DFT results

[B3LYP-D4/C-PCM with no outer waters] aqueous [Ga(NH2OH)2(H2O)4]³⁺, octahedral, singlet, ligand bound by 2 O on N, protonated at amine N ×2; ligand, in any protonation state: hydroxylamine: shortest bond length from Ga to the ligand's O on N = 1.927 Å, longest bond length from Ga to the ligand's O on N = 1.932 Å, shortest Ga–Ow bond distance = 2.021 Å, longest Ga–OH2 bond length = 2.051 Å
[HSE06 on r²SCAN geometries] amorphous indium-gallium oxide (2:1 In:Ga), O atom (bonded to 2 In and 1 Ga; 2.06 Å from the defect) at an O vacancy holding two H (charge +2; as one H on metal and a hydroxyl; the missing O was bonded to 3 In and 1 Ga; nearest metals In at 2.1 Å, Ga at 2.1 Å, In at 2.4 Å, In at 2.6 Å and In at 3.3 Å) (remark: such values missed their lab check; a learned potential made the glass): ¹⁷O quadrupole coupling constant (C_Q) = 5.51 MHz
[r²SCAN+rVV10] diffusion of the Si self-interstitial along the coincidence interface of C54 TiSi2(001) with two sheets of graphene, matched at 1:4 surface cells, rotated by 0.1°, graphene strained by -2.8% and -3.4%, with a the shortest axis and c the longest (remark: the same calculation in r2SCAN missed its lab check; an idealized interface): E_seg relative to the same defect in bulk TiSi₂ (negative = bound) = -1.61 eV
[scalar-relativistic r²SCAN] single gas-phase pair of neutral He and In atoms, lowest electronic state found, interaction energy divided by the bare nuclear Coulomb repulsion (remark: not checked against measurements): ratio of the interatomic potential to the unscreened nuclear Coulomb repulsion at 1.3 Å = 0.00621, ratio of the interatomic potential to the unscreened nuclear Coulomb repulsion at 1.4 Å = 0.00459, ratio of the interatomic potential to the unscreened nuclear Coulomb repulsion at 1.5 Å = 0.00342, ratio of the interatomic potential to the unscreened nuclear Coulomb repulsion at 1.6 Å = 0.00258, ratio of the interatomic potential to the unscreened nuclear Coulomb repulsion at 1.8 Å = 0.00149, ratio of the interatomic potential to the unscreened nuclear Coulomb repulsion at 2 Å = 0.000876
[GGA-PBEsol] cobalt (space group P6₃/mmc), cleavage through a sheet of interstitial H in the (0001) plane, hydrogen sheet concentration 4.78/nm², equivalent to 1 in every 4 primitive planar cells, neutral supercell, to be split at an interlayer distance of 1.98 Å, H in the still intact crystal: q_Bader(H) = -0.26 e, nearest H–Co separation = 1.768 Å, H site moment, m(H) = 0.02 μB, dilation normal to the plane of the sheet = 0.04 Å
[HSE06 on r²SCAN+rVV10 geometries] slab model of the orthorhombic Pbcn HfO₂ (010) surface (free-standing, 5 cation layers), hkl relative to a 4.9 Å × 5.7 Å × 5.2 Å cell, unpassivated (remark: not checked against measurements): surface energy (mean of both faces) = 1.4 J/m^2, energy above the bulk monoclinic (P21/c) polymorph = 515.5 meV per cation, parent bulk phase energy with the monoclinic (P21/c) bulk set to zero = 65.5 meV per cation, abs. face-to-face vacuum-level offset = 0.01 eV
[r²SCAN+rVV10] clean Ru(0001), inhibitor layer of 1,3-diisopropylimidazol-2-ylidene (bound by IiPr → C9H15N2* + ½ H2), 1.57 nm² supercell, coverage of 0.6 molecules/nm²: average N-Ru bond length to the surface = 2.19 Å, average C-Ru bond length to the surface = 2.23 Å, mean Q_Bader of a molecule's largest adsorbed fragment = -0.48 e, change in cell dipole moment relative to the uninhibited surface, positive with the positive end outward = 1.13 e Å
[harmonic transition-state theory on optB88-vdW//rev-vdW-DF2] C₂H₅* + O* → C₂H₄* + OH* on Mo(111) (remark: the same calculation in rev-vdW-DF2 missed its lab check on barriers): log10 of the forward rate constant in s⁻¹ at 200 °C, per site at unit coverages = 3.1, log10 of the forward rate constant in s⁻¹ at 300 °C, per site at unit coverages = 4.7, log10 of the forward rate constant in s⁻¹ at 400 °C, per site at unit coverages = 5.9, log10 of the reverse rate coefficient in s⁻¹ per surface site at 300 °C, for unit coverages of the reacting species = 7.1
[CCSD(T)//ωB97X-D3(BJ)] gas-phase electron-impact dissociative ionization e + BCl(OH) → BCl⁺ + OH + 2e (remark: not checked against measurements): reaction threshold energy from thermochemistry at 0 K = 14.47 eV
[rev-vdW-DF2] amorphous SiO₂ with 4.1 OH/nm², band of the antisymmetric deformation of CH3 bonded to N (mixed with the antisymmetric deformation of CH3 bonded to C; 5 modes per cell) at the reacting site before the step O-H* + O-Hf(NEtMe)3* → (O)2Hf(NEtMe)2* + HNEtMe (earlier: Hf(NEtMe)4 binds at O-H and loses NEtMe as HNEtMe), computational cell 1.5 nm² in area (remark: not checked against measurements; one small patch, and a learned potential made the glass): infrared band strength per cell for out-of-plane polarisation = 5.9 km/mol
[r²SCAN + transition-state theory with r²SCAN vibrations] Al8 Mo3 (space group C2/m), Mo on Al's site paired with one Al vacancy, lattice parameter β = 101 deg (remark: this method missed its lab check on diffusion in compounds; a lower path may exist; uses lower magnetic states in which it wasn't relaxed; the path runs obliquely to this direction): log₁₀ of the defect's own diffusivity parallel to c (cm²/s, not multiplied by defect concentration) at 300 °C = -23.5
[r²SCAN] β-Si3N4 (space group P63/m), Sn on Si's site, net spin 0 μB at charge 0 and 1 μB at charge -1 (remark: one charge is never the lowest (negative U); such energies were too low in their lab check): Franck-Condon photoionization energy for electron release from charge -1 = 2.24 eV, vertical photoluminescence energy for hole capture at charge -1 = 2.75 eV
[r²SCAN] a-InGaZnO₄ (cooling rate 270 K/ps), In atom (bonded to 4 O; to 5 O without the defect; 2.70 Å from the defect) at an O vacancy holding one H (charge +1; as H on metal; the missing O was bonded to 1 In, 1 Ga and 2 Zn; nearest metals Ga at 1.9 Å, Zn at 2.4 Å, Zn at 2.5 Å, In at 2.8 Å and Ga at 3.3 Å) (remark: such values missed their lab check, which had only other elements; a learned potential made the glass): ¹¹⁵In quadrupolar coupling constant C_Q = -474 MHz, EFG asymmetry parameter η = 0.86
[rev-vdW-DF2//r²SCAN+rVV10] MgF₂ (110) surface, ligand transfer F* + Hhfac → hfac* + HF, which hands hfac to a top Mg atom (originally bonded to 5 F), periodic surface cell, 1.58 nm² in area (remark: r2SCAN+rVV10 missed its lab check on barriers; a lower path may exist; the products lie above the transition state; the saddle covers only part of the step): reaction barrier with respect to the path's starting point = 0.38 eV, TS energy relative to separated reactants = -0.77 eV
[rev-vdW-DF2] loss of one I atom from adsorbed SiH₃I to the surface, forming SiH₃* and I*, on Si-terminated NbSi₂(10-12) (remark: this method missed its lab check; it probably has a faster way to split): activation energy (Ea) relative to the adsorbed reactant state = 0.18 eV, transition-state energy relative to the gas-phase reactant = -0.33 eV
[optB88-vdW//r²SCAN+rVV10] native oxide of tungsten, modeled as amorphous WO₃ with 4.1 OH per nm², reaction Ru(acac)2(CO)2 → Ru(acac)(CO)2* + acac* (Ru(acac)2(CO)2 = bis(acetylacetonato)dicarbonylruthenium), 1.46 nm² of surface per supercell (remark: not checked against measurements; one patch of a glass that a learned potential made): reaction energy with the products still adsorbed, referenced to the separated reactants = -0.35 eV
[HSE06 on r²SCAN geometries] amorphous indium-gallium oxide (3:1 In:Ga), O atom (bonded to 3 In and 1 Ga at 1.90 to 2.35 Å), quenched, defect-free, sample ID 3 (remark: such values missed their lab check; a learned potential made the glass): ¹⁷O quadrupole coupling constant (C_Q) = -3.18 MHz
[PBEsol on HSE06 geometries] HfZrO4 (space group Pc), vacancy of Hf next to a vacancy of O, polar orthorhombic phase, Hf and Zr in alternate (001) planes, charge -1, spin 1/2, on the O site with 2 Hf and 1 Zr at a mean 2.11 Å, about C1 symmetry, nucleus: Zr with 7 O at 2.10 to 2.25 Å, 2.1 Å from the atom with the most spin (remark: this charge is never the stable one; the isotropic part is numerically unsure by about 3 MHz; the isotropic part lacks core polarization): isotropic hyperfine parameter a for zirconium-91 = 7.79 MHz
[HSE06] gallium arsenide, vacancy on the As sublattice (VAs), charge 0, spin 1/2, about Cs symmetry, nucleus: As with 4 Ga at 2.45 to 2.46 Å, 6.28 Å from the atom with the most spin, mean of 2 alike (remark: this charge is never the stable one; the isotropic part lacks core polarization; in a test radical the isotropic part was over 25% off the all-electron value): arsenic-75 hyperfine tensor eigenvalue with the smallest absolute value = 51.8 MHz, arsenic-75 hyperfine tensor eigenvalue with the middle absolute value = 53.0 MHz, largest-magnitude principal value of the ⁷⁵As hyperfine tensor = 67.2 MHz
[r²SCAN+rVV10] MeNH2 adsorbed on bare Si(100), with buckled dimers (p(2×2)), intact molecule, surface coverage 0.85 nm^-2 (remark: this method missed its lab check): ΔE_ads (negative means binding) = -1.92 eV
[ωB97M-V//r²SCAN+rVV10] NiCl₂ (10-14) surface, reaction Ni(CH3CN)* + 2 Cl* → Ni vacancy + NiCl2(CH3CN)(g) at a top Ni atom (originally bonded to 5 Cl), periodic surface cell, 1.44 nm² in area (remark: not checked against measurements): desorption energy (E_des) of the etch product = 3.38 eV
[PBE0-D3(BJ) on r²SCAN+rVV10 geometries] hydrogenated amorphous silicon carbonitride (SiCN:H) with 39% H (modelled as Si36N22C28H54), reaction Si-N + H2O → Si-OH + H-N of one molecule with one Si-N bond, mean over 3 typical bonds (remark: the same calculation in r2SCAN+rVV10 missed its lab check on reaction energies; the glass is a bond-switching model; at some sites the attacked bond doesn't fully break): energy change on reaction, starting from the free gas and the gas-free glass (negative when favoured) = 0.66 eV
[ωB97M-V] gas-phase reaction Li(OiPr) → LiH + Me2CO: imaginary frequency of the transition state (absolute value) = 219 cm^-1, C···H separation in the TS structure for the bond undergoing scission = 2.418 Å, Li···O separation in the TS structure for the bond undergoing scission = 1.838 Å, RTS(Li-H) for bond formation = 1.645 Å
[GGA-PBEsol] wurtzite-type AlN with ytterbium substituted on 8.33% of the cation sites, unstressed, one Al₄₄Yb₄N₄₈ SQS, +P to −P along the lowest unconstrained path located, 48 f.u. switched (remark: not checked against measurements): ferroelectric switching barrier = 74.3 meV per formula unit
[r²SCAN with semicore states] amorphous gallium-zinc oxide (1:1 Ga:Zn), O atom (bonded to 2 Ga and 1 Zn at 1.84 to 2.02 Å), quenched, defect-free, sample ID 1 (remark: such values missed their lab check; a learned potential made the glass): ¹⁷O quadrupole coupling constant (C_Q) = 4.65 MHz
[ωB97M-V//ωB97X-D3(BJ)] gas-phase fragmentation [CHFBr₂]⁻ (weakly associated fragments) → [CHBr₂]⁻ + F (remark: not checked against measurements): ΔE of dissociation at 0 K = 3.96 eV
[LDA] rutile TiO2 with 4 Ge for Ti in 8 formula units, one quasi-random cell, stress-free, space group Cm, the ideal rutile cell's axes a ≤ b, single domain at 0 K and fixed strain (remark: the same calculation in r2SCAN+rVV10 missed its lab check; the cell is polar, so this may be a frozen ferroelectric's response; undoped rutile TiO2 comes out much too soft): min. principal dielectric constant (static) = 35.9, intermediate principal component of the diagonalized static dielectric tensor = 38.1, largest principal static dielectric constant = 54.9
[HSE06] CoIn3 (space group P42/mnm), r2SCAN structure: ρλ along the a axis at constant λ = 45.6 ×10⁻¹⁶ Ω m², ρλ along the c axis at constant λ = 43.0 ×10⁻¹⁶ Ω m², ρ×λ figure of merit (constant mean free path, from the isotropic average of the conductivity tensor) = 44.7 ×10⁻¹⁶ Ω m²
[ωB97M-V//ωB97X-D3(BJ)] the gas-phase dissociative electron attachment e⁻ + S(OH)(OiPr) → S(OH)⁻ + OiPr (remark: not checked against measurements): reaction threshold energy from thermochemistry at 0 K = 1.24 eV
[r²SCAN+rVV10] HfCl₄ on an initially clean (100) surface of MgO, intact molecule, surface coverage 0.71 nm^-2 (remark: a bond of the surface opens): adsorption-induced deformation energy of the surface = 1.44 eV, adsorbate preparation energy = 2.54 eV, interaction energy (E_int) of the distorted fragments, adsorbate and surface = -6.44 eV, ΔEc,nl on adsorption (nonlocal dispersion term) = -0.48 eV, ΔZPE of adsorption = 0.03 eV, harmonic wavenumber of the highest-frequency adsorbate mode = 349 cm^-1
[HSE06] zirconia (space group P4₂/nmc), Ni at an interstitial site (Niᵢ) (remark: a lower state may be missing; less sure for a partly filled d or f shell; the host's gap may be too narrow; this method missed its lab check): (+2/+1) level relative to the valence band maximum = 3.66 eV, (+2/+1) level's depth below the conduction band minimum = 2.08 eV, (+1/0) level relative to the valence band maximum = 4.90 eV, (+1/0) level's depth below the conduction band minimum = 0.83 eV
[r²SCAN+rVV10] NH3 adsorbed on zinc-blende ZnS(110), with one H2S for each top Zn, a third of them split into SH and H, intact molecule, surface coverage 0.82 nm^-2 (remark: not checked against measurements; the surface is metastable, as it has a lower form; at best metastable, as a reacted form is lower in r2SCAN+rVV10): ΔE_ads (negative means binding) = -0.48 eV